r2SCAN predicts that Ga3Al3N4As2 (Pmm2, #25) (+2% strain along the [010] axis, no transverse cell relaxation) has a N(E) within ~0.4 eV of E_F of 0.089 states/eV per atom, an energy relative to the unstrained structure of 3.762 meV per atom and a uniaxial stress σ (positive in tension) of 4.386 GPa.
PBE predicts that Ti3C2Ge (P63/mmc, #194) (-1.2% (0001) biaxial strain) has a N(E) within ~0.4 eV of E_F of 0.320 states/eV per atom, an energy relative to the unstrained structure of 4.643 meV per atom and a ⟨σ_∥⟩ (tension positive) of -4.960 GPa.
LDA gives In3PSb2 (Fmmm) (remark: doubtful: the cell's symmetry or starting geometry may have kept it from a lower structure) a N(E) within ~0.4 eV of E_F of 0.566 states/eV per atom.
WC gives the vanadium tin telluride VSnTe4 (P-3m1, #164) a N(E) within ~0.4 eV of E_F of 0.756 states/eV per atom, an electron spin polarization in an energy window around E_F of 43.06 % and a largest local spin magnetic moment μ_spin of 1.442 μB.
revTPSS predicts that Hf2ZrC3 (C2/m) has a N(E) within ~0.4 eV of E_F of 0.146 states/eV per atom.
GFN1-xTB (tight binding) gives the niobium tungsten molybdenum selenide NbW2MoSe8 (P-6m2, #187) (remark: doubtful: it relaxed to a cell whose proportions differ from the given one's by over 8%) a N(E) within ~0.4 eV of E_F of 0.278 states/eV per atom, a G_H of 26.36 GPa, a VRH-averaged elastic modulus E of 67.57 GPa, an elastic modulus C11 of 143.6 GPa, an elastic modulus C12 of 27.77 GPa and an elastic modulus C13 of 13.20 GPa.
LDA predicts that intermetallic EuPb3 (P4/mmm, #123) (remark: doubtful) has a N(E) within ~0.4 eV of E_F of 0.433 states/eV per atom.
PBEsol gives intermetallic GdSn3 (P4/mmm, #123) a N(E) within ~0.4 eV of E_F of 0.725 states/eV per atom and a largest local spin magnetic moment μ_spin of 6.728 μB.
PBEsol predicts that LiNbO2 (P-6m2) (remark: doubtful) has a N(E) within ~0.4 eV of E_F of 0.459 states/eV per atom.
optB88-vdW predicts that TaMoS2Se2 (P3m1, #156) has a N(E) within ~0.4 eV of E_F of 0.353 states/eV per atom.
PBEsol predicts that the niobium boride NbB2 (P63/mmc, #194) (at 8 gigapascals) has a N(E) within ~0.4 eV of E_F of 0.114 states/eV per atom.
r2SCAN gives Fe (I4/mmm, #139) ((110) plane strained biaxially by -3.6%, remaining dimensions unchanged) a N(E) within ~0.4 eV of E_F of 1.075 states/eV per atom and a largest local spin magnetic moment μ_spin of 2.283 μB. Experimentally, unstrained Fe (γ (fcc)) has an ordered moment of 0.7 μB (for Fe, precipitates in fcc copper, 1.5-4.6 K, neutron diffraction).
PBEsol predicts that the titanium germanide Ti5Ge3 (P63/mcm, #193) ((11-20) plane strained biaxially by -3%, remaining dimensions unchanged) has a N(E) within ~0.4 eV of E_F of 0.664 states/eV per atom and a ⟨σ_∥⟩ (tension positive) of -11.57 GPa.
PBE predicts that the barium chromium oxide Ba3Cr2O8 (R-3m, #166) (remark: doubtful) has a N(E) within ~0.4 eV of E_F of 0.402 states/eV per atom and an electron spin polarization in an energy window around E_F of 99.49 %.
PBE predicts that TaNbCo4 (P-6m2) (+1.2% biaxial strain in the (0001) plane) has a N(E) within ~0.4 eV of E_F of 1.425 states/eV per atom, an electron spin polarization in an energy window around E_F of -8.01 % and a largest local spin magnetic moment μ_spin of 0.784 μB.
PBEsol predicts that TiWTaC3 (C2/c) has a N(E) within ~0.4 eV of E_F of 0.356 states/eV per atom and an E − E(Imm2 ordering) of -0.649 meV per atom.
PBE gives the titanium vanadium niobium oxide TiV2NbO8 (Pmmm, #47) a N(E) within ~0.4 eV of E_F of 0.491 states/eV per atom, an electron spin polarization in an energy window around E_F of 78.09 % and a largest local spin magnetic moment μ_spin of 1.304 μB.
WC predicts that intermetallic NbAl5 (P6322, #182) (remark: doubtful) has a N(E) within ~0.4 eV of E_F of 0.499 states/eV per atom.
PBE predicts that Sn5SbAs6 (Cm, #8) (+1% (100) biaxial strain) has a N(E) within ~0.4 eV of E_F of 0.397 states/eV per atom, an energy relative to the unstrained structure of 1.014 meV per atom and a ⟨σ_∥⟩ (tension positive) of 0.589 GPa.
WC gives the cobalt iron indium germanide Co4Fe2InGe (P4/nmm, #129) (remark: doubtful: the average over energy may be far from the value at the Fermi level itself, and can even change the other way) a N(E) within ~0.4 eV of E_F of 0.613 states/eV per atom and an electron spin polarization in an energy window around E_F of -31.69 %.
LDA gives the silver copper oxide AgCuO4 (Imma, #74) (under uniaxial strain of -1% in the [010] direction) a N(E) within ~0.4 eV of E_F of 0.725 states/eV per atom and a largest local spin magnetic moment μ_spin of 0.000 μB.
r2SCAN gives AuAsS (Pnma, #62) a N(E) within ~0.4 eV of E_F of 0.167 states/eV per atom.
TPSS predicts that Ca3Cu2O4Cl2 (I4/mmm, #139) (remark: doubtful) has a N(E) within ~0.4 eV of E_F of 0.145 states/eV per atom.
RPBE gives TaVCN (P31m, #157) a N(E) within ~0.4 eV of E_F of 0.622 states/eV per atom.